TASK gives SrSiCl6 (Fm-3m, No. 225) (remark: doubtful) an average electron effective mass of 0.64 mₑ. M06-2X predicts that SrPbGe2O6 (Fm-3m) has a calculated band gap E_g of 5.38 eV. r2SCAN meta-GGA gives PbRbIBr2 (Cmc21, No. 36) (remark: doubtful) a directionally averaged hole effective mass (harmonic mean) of 0.792 mₑ. SCAN+rVV10 gives SnZr4S10 (C2/m, No. 12) a directionally averaged hole effective mass (harmonic mean) of 0.850 mₑ. PET-OMat-S (machine-learned potential) predicts that Zn2HgBeS3Se (Cm, No. 8) has a bulk modulus of 62 GPa. DFT (PBEsol) predicts that Mo4W2Nb3 (P-3m1, No. 164) has an average volume per atom of 16.0 A^3/atom. r2SCAN meta-GGA predicts that Sr2Mg2SiGa (P21/m, No. 11) has an average distance from the Ga site to its 4 nearest neighbors of 2.867 Å. HSE06 hybrid DFT predicts that SnKCs2OF5 (I4mm, No. 107) (under uniaxial strain of -1.6% in the [110] direction) has a calculated direct band gap of 4.735 eV, an E(ε) − E(0) of 1.100 meV atom⁻¹ and a longitudinal stress in uniaxial tension (+) or compression (−) of -0.975 GPa.